First-principles data

[r2SCAN+rVV10] antimonselite (antimony triselenide): ratio of bulk modulus to shear modulus = 1.89, longitudinal speed of sound = 2.81 km s⁻¹, shear wave velocity = 1.57 km s⁻¹, average speed of sound = 1.74 km s⁻¹, θ_Debye = 171 K, κ_min = 0.36 W/(m K) [lab value: Debye temperature = 240 K (orthorhombic)]
[r2SCAN+U+rVV10] Ni(UO2)2(AsO4)2·12H2O (P-1): ratio of bulk modulus to shear modulus = 1.98, longitudinal speed of sound = 3.72 km s⁻¹, shear wave velocity = 2.05 km s⁻¹, average speed of sound = 2.28 km s⁻¹, θ_Debye = 313 K, κ_min = 0.93 W/(m K)
[r²SCAN] Ni7Mg2Ca3 (R-3m) (remark: metallic, and in good metals electrons carry most of the heat): ratio of bulk modulus to shear modulus = 2.30, longitudinal speed of sound = 5.21 km s⁻¹, shear wave velocity = 2.74 km s⁻¹, average speed of sound = 3.06 km s⁻¹, θ_Debye = 364 K, κ_min = 0.95 W/(m K)
[r²SCAN] Pd2Ca2Sr (P4/mbm) (remark: metallic, and in good metals electrons carry most of the heat): ratio of bulk modulus to shear modulus = 2.11, longitudinal speed of sound = 3.76 km s⁻¹, shear wave velocity = 2.02 km s⁻¹, average speed of sound = 2.26 km s⁻¹, θ_Debye = 225 K, κ_min = 0.49 W/(m K)
[r²SCAN] Zn3Rh2MgSi2 (P3m1) (remark: metallic, and in good metals electrons carry most of the heat): ratio of bulk modulus to shear modulus = 1.95, longitudinal speed of sound = 5.81 km s⁻¹, shear wave velocity = 3.20 km s⁻¹, average speed of sound = 3.57 km s⁻¹, θ_Debye = 432 K, κ_min = 1.1 W/(m K)
[r2SCAN+U] V4CrFe3O16 (C2): ratio of bulk modulus to shear modulus = 2.71, longitudinal speed of sound = 7.59 km s⁻¹, shear wave velocity = 3.78 km s⁻¹, average speed of sound = 4.24 km s⁻¹, θ_Debye = 551 K, κ_min = 1.6 W/(m K)
[r²SCAN] AuNa2KO2 (Pnnm): ratio of bulk modulus to shear modulus = 1.74, longitudinal speed of sound = 3.65 km s⁻¹, shear wave velocity = 2.08 km s⁻¹, average speed of sound = 2.31 km s⁻¹, θ_Debye = 264 K, κ_min = 0.64 W/(m K)
[r²SCAN] CuNb2O6 (Pbcn): ratio of bulk modulus to shear modulus = 1.97, longitudinal speed of sound = 6.27 km s⁻¹, shear wave velocity = 3.45 km s⁻¹, average speed of sound = 3.85 km s⁻¹, θ_Debye = 510 K, κ_min = 1.5 W/(m K)
[r²SCAN] CuGePSe (R3m) (remark: metallic, and in good metals electrons carry most of the heat): ratio of bulk modulus to shear modulus = 2.22, longitudinal speed of sound = 4.98 km s⁻¹, shear wave velocity = 2.64 km s⁻¹, average speed of sound = 2.95 km s⁻¹, θ_Debye = 322 K, κ_min = 0.77 W/(m K)
[r²SCAN] Zn3Ir4Nb (P4/mmm) (remark: metallic, and in good metals electrons carry most of the heat): ratio of bulk modulus to shear modulus = 2.53, longitudinal speed of sound = 4.92 km s⁻¹, shear wave velocity = 2.51 km s⁻¹, average speed of sound = 2.81 km s⁻¹, θ_Debye = 346 K, κ_min = 0.94 W/(m K)
[r²SCAN] Ca5Al2Sn (I4/mcm) (remark: metallic, and in good metals electrons carry most of the heat): ratio of bulk modulus to shear modulus = 1.57, longitudinal speed of sound = 4.84 km s⁻¹, shear wave velocity = 2.84 km s⁻¹, average speed of sound = 3.15 km s⁻¹, θ_Debye = 297 K, κ_min = 0.59 W/(m K)
[r²SCAN] IrRh2HfB (P4/mmm) (remark: metallic, and in good metals electrons carry most of the heat): ratio of bulk modulus to shear modulus = 2.25, longitudinal speed of sound = 5.39 km s⁻¹, shear wave velocity = 2.84 km s⁻¹, average speed of sound = 3.18 km s⁻¹, θ_Debye = 394 K, κ_min = 1.1 W/(m K)